Calculated properties

Q: What does GGA-PBE give for zirconium nickel tin half-Heusler?
A: The net magnetic moment μ is 0.00 Bohr magnetons per atom.

Task: estimate the GGA-PBE result for orthorhombic LaBiMn2O6 (space group Pmn21, #31).
Answer: net magnetic moment μ 0.80 Bohr magnetons per atom

Task: estimate the GGA-PBE result for HoCrN3 (space group C2/c) (remark: 4f moments left out).
Answer: net magnetic moment μ 0.00 Bohr magnetons per atom

Q: What does r²SCAN give for trigonal Al2IrO6 (space group P-31m, #162)?
A: The net magnetic moment μ is 0.00 Bohr magnetons per atom.

Q: What does r2SCAN+rVV10 give for monoclinic Cu3AuI6 (space group C2/m, #12)?
A: The net magnetic moment μ is 0.00 Bohr magnetons per atom.

Task: estimate the HSE result for Na2Pb2O3 (space group I213).
Answer: net magnetic moment μ 0.00 Bohr magnetons per atom

Task: estimate the r²SCAN result for cubic CoNi3H (space group Pm-3m, #221).
Answer: net magnetic moment μ 0.00 Bohr magnetons per atom

Task: estimate the GGA-PBE result for cubic antimony arsenide (space group Fm-3m, #225).
Answer: net magnetic moment μ 0.00 Bohr magnetons per atom

Task: estimate the r2SCAN+U result for CoCr3O6 (space group R-3).
Answer: net magnetic moment μ 0.00 Bohr magnetons per atom

Task: estimate the r²SCAN result for rhombohedral HoAgSe2 (space group R-3m, #166) (remark: 4f moments left out).
Answer: net magnetic moment μ 0.00 Bohr magnetons per atom

Q: What does r²SCAN give for Rb2Ti2O5 (space group C2/m)?
A: The net magnetic moment μ is 0.00 Bohr magnetons per atom.

Task: estimate the r²SCAN result for tetragonal KLaTc2O6 (space group P4/mmm, #123).
Answer: net magnetic moment μ 0.00 Bohr magnetons per atom